Simulation summary

[PBEsol's harmonic phonons] ReZrNaH6 (space group F-43m, no. 216): band-gap ZPR (fixed lattice) = -382 meV, vibrational correction to E_g at 300 K and fixed lattice constants = -534 meV